DFT results

According to DFT (r2SCAN), monoclinic Sr2BiSbO6 (P21/c) has a formation energy from the elements of -2.24 eV/atom.
At the DFT (r2SCAN) level, orthorhombic Y3Os (Pnma) shows a formation energy from the elements of -0.24 eV/atom.
At the DFT (PBE) level, tetragonal ScNi4As2 (P42/mnm) shows a degree of current spin polarization (negative when minority-spin dominated) of 0.0 % and a ratio of the largest to the intermediate principal plasma frequency of 1.6.
At the hybrid DFT (HSE06) level, tetragonal CuTlSi2As4 (I-4) shows a calculated minimum direct band gap of 0.86 eV and a crystallographic density D_x of 5.72 g/cm3.
According to anisotropic Eliashberg theory in PBEsol, cubic perovskite SrPdH3 has a superconducting critical temperature T_c (anisotropic Migdal–Eliashberg) of 0.0 K.
At the r2SCAN+U level, rhombohedral Li2CuCoO4 (R-3m) shows a formation energy from the elements of -1.51 eV/atom.
At the DFT (r2SCAN) level, tetragonal BaTlInGa2 (I-4m2) shows a crystallographic density D_x of 7.40 g/cm3, an energy relative to competing phases of 26 meV atom⁻¹, an atomisation energy per atom of 2.88 eV/atom and a Fermi-level density of states of 0.17 per eV per atom.
At the r2SCAN+rVV10 level, Na2GeSeCl2 (P21/m) shows an electron effective mass of 0.26 m0.